Compound, Symmetry, System, Theory, Remark, Isotropic ⁵⁷Fe hyperfine coupling constant A_iso [MHz], Anisotropic ⁵⁷Fe hyperfine coupling constant b (A∥ = a + 2b) [MHz]
beta-gallium sesquioxide, "C2/m, monoclinic", "Hᵢ-Fe_Ga complex, charge 0, spin 2, on the Ga site with 6 O at a mean 2.00 Å, about C1 symmetry, nucleus: Fe with 6 O at 1.99 to 2.30 Å, part of the defect and with the most spin", PBEsol on HSE06 geometries, "transition-metal guests' couplings missed their lab check; the orbital term is left out, and may be large", -16.8, 4.83
wurtzite gallium mononitride, -, "Fe_Ga-Al_Ga complex, charge 0, spin 5/2, about C1 symmetry, nucleus: Fe with 4 N at 1.96 to 1.97 Å, part of the defect and with the most spin", PBEsol on HSE06 geometries, "transition-metal guests' couplings missed their lab check; the orbital term is left out, and may be large", -11.4, 0.07